- monoclinic Na2MnP5O15 (P2_1/m, No. 11): r2SCAN+U magnetic moment 0.00 μB/atom
- rhombohedral Bi3ScIr4O14 (R-3m, No. 166): DFT-r2SCAN (remark: the magnetic order is undecided) magnetic moment 0.00 μB/atom
- orthorhombic Y2MnRh4B4 (Fmmm, No. 69): DFT-r2SCAN magnetic moment 0.00 μB/atom
- tetragonal HfSiF8 (P-4, No. 81): r2SCAN+rVV10 magnetic moment 0.00 μB/atom
- orthorhombic Sr2Sc2O5 (Pbam, No. 55): DFT-r2SCAN magnetic moment 0.00 μB/atom
- orthorhombic Y3NTe3 (Imm2, No. 44): r2SCAN+rVV10 magnetic moment 0.00 μB/atom
- TiRuO4 (Pmn21): r2SCAN+U magnetic moment 0.00 μB/atom
- hexagonal Ti2GaB2 (P-6m2, No. 187): DFT-r2SCAN magnetic moment 0.00 μB/atom
- tetragonal Au6AlP3 (P-4m2, No. 115): r2SCAN+rVV10 magnetic moment 0.00 μB/atom
- beta′-As2Te3: r2SCAN+D4 magnetic moment 0.00 μB/atom
- monoclinic AgBe2AlS4 (Pc, No. 7): r2SCANh magnetic moment 0.00 μB/atom
- monoclinic GeTaSe4 (C2/m, No. 12): r2SCAN+rVV10 magnetic moment 0.00 μB/atom
- Sc2Ti3IrO12 (P2): r2SCAN+U magnetic moment 0.00 μB/atom
- tetragonal Cd3MnFe4Ga4S16 (P-42m, No. 111): DFT-r2SCAN (remark: the magnetic order is undecided) magnetic moment 0.18 μB/atom
- monoclinic CaSn(CO3)2 (P2_1, No. 4): r2SCAN+rVV10 magnetic moment 0.00 μB/atom
- trigonal Na2TeI6 (P-31c, No. 163): r2SCAN+rVV10 magnetic moment 0.00 μB/atom